First-principles data

Task: estimate the HSE result for As3 Cs3 K2 Rb4 in P-3m1.
Answer: calculated bandgap 1.53 eV

Task: estimate the HSE result for Mg2 N3 Nb1 in C2/c.
Answer: calculated bandgap 2.37 eV

Q: What does r²SCAN give for Fe2 Na1 Se2 in C2/m?
A: The calculated bandgap is 0.00 eV.

Task: estimate the HSE result for O2 Rb1 Sc1 in P6_3/mmc.
Answer: calculated bandgap 5.09 eV